(0001) surface of β-Si3N4 with 6.0 NH2 nm⁻² and 6.0 NH nm⁻², etch step (*N)SiF3 + NH3(g) → *NH + SiF3(NH2)(g) (NH3 breaking the last Si-N back bond; once the site has reacted with 2 HF), 1.50 nm² slab cell by RPBE//r2SCAN+rVV10 (remark: r2SCAN+rVV10 missed its lab check on barriers; a higher saddle may lie on the way; the saddle covers only a later part of the step) -> activation barrier (from the adsorbed state) 1.04 eV, transition-state energy (relative to the separated reactants) 0.84 eV
Cl-covered Si0.5Ge0.5(100)-(2×1) in which both atoms of every dimer carry one Cl each, reaction Cl* + Si2H6 → SiH3* + SiH3Cl, in-plane cell area 1.22 nm² by optB88-vdW//r2SCAN+rVV10 (remark: r2SCAN+rVV10 missed its lab check on barriers; a lower, reacted state exists; one random arrangement of the alloy) -> activation barrier (from the adsorbed state) 1.70 eV
hydrogen-terminated GaN(0001) surface, reaction Al(CH3)3(g) + H* → Al(CH3)2* + CH4(g) (exchange with a surface group; the molecule's C atom bonds to the surface group's H atom, and the rest of the molecule stays on the surface) at a surface Ga atom, θ(H) = 3/4, in-plane cell area 1.05 nm² by RPBE//r2SCAN+rVV10 (remark: not checked against measurements; other bonds change too) -> activation barrier (from the start of the path) 1.73 eV, transition-state energy (relative to the separated reactants) 1.46 eV, reverse barrier (from the adsorbed products) 2.31 eV
bare (110) face of tungsten, reaction AcOH → OAc* + H* (by O-H scission; AcOH = acetic acid), in-plane cell area 1.13 nm² by rev-vdW-DF2//r2SCAN+rVV10 (remark: r2SCAN+rVV10 missed its lab check on barriers; the adsorbed molecule has a nearly broken bond) -> activation barrier (from the adsorbed state) 0.86 eV